LDA run on marcasite FeTe2 [Pnnm], (001) surface, 11.5 Å film (remark: doubtful) finished: surface formation energy = 1.25 J/m^2